Task: estimate the r²SCAN result for Nb4Ru(100) surface [C2/m, No. 12].
Answer: γ_surf 2.61 J/m2

Q: What does r²SCAN give for ordered Hf0.75Zr0.25O2(1-11) surface [P1, No. 1] (remark: may be polar)?
A: The γ_surf is 1.64 J/m2.

Q: What does r²SCAN give for Tl2PbO4(111) surface [Fd-3m, No. 227]?
A: The γ_surf is 0.35 J/m2.

Q: What does r²SCAN give for the (201) surface of TiNb3C4 [Cmmm]?
A: The γ_surf is 1.63 J/m2.

Task: estimate the r²SCAN result for Ta2Ni3Ga(10-13) surface [P6_3/mmc, No. 194].
Answer: γ_surf 2.51 J/m2

Task: estimate the r²SCAN result for the (001) surface of Ti2Mo [I4/mmm].
Answer: γ_surf 1.49 J/m2

Task: estimate the r²SCAN result for Sr6CaSn(BO3)6(01-12) surface [R-3, No. 148].
Answer: γ_surf 1.05 J/m2

Task: estimate the r2SCAN+rVV10 result for RbInTe2(110) surface [I4/mcm, No. 140] (remark: may be polar).
Answer: γ_surf 0.76 J/m2

Task: estimate the r2SCAN+rVV10 result for the (001) surface of Gd5Ni2Sb [I4/mcm].
Answer: γ_surf 0.98 J/m2

Q: What does r²SCAN give for ordered Mg1.5Zn0.5Au(10-10) surface [P-3m1, No. 164]?
A: The γ_surf is 0.96 J/m2.

Task: estimate the r2SCAN+rVV10 result for In4SbTe3(105) surface [I4/mmm, No. 139].
Answer: γ_surf 0.53 J/m2

Q: What does r²SCAN give for Rh2ZrSi(210) surface [Pnma, No. 62]?
A: The γ_surf is 2.13 J/m2.